DFT results

compound, space group, functional, mean altermagnetic splitting in HSE06 [eV]
LiMnIO6, P312, a test of r²SCAN's magnetic order (no splitting calculated), 0.000
KIrBr2F4, C2/c, a test of r²SCAN's magnetic order (no splitting calculated), 0.000